With PET-MAD-S 1.6 (machine-learned potential), we obtain for Cd$_{3}$HgSe$_{2}$Te$_{2}$ (#156) an elastic constant C44 of 10.55 GPa, a Poisson's ratio (Hill average) of 0.362, a longitudinal speed of sound in a polycrystal of 3.085 km/s, a transverse speed of sound in a polycrystal of 1.434 km/s and an elastic Debye temperature of 151.2 K.
With PET-OMat-S (machine-learned potential), we obtain for GaInN$_{3}$Sc (#8) a shear modulus (Hill average) of 59.88 GPa, a Young's modulus (Hill average) of 157.0 GPa and a highest zone-centre vibration of the computed cell of 608.3 cm⁻¹.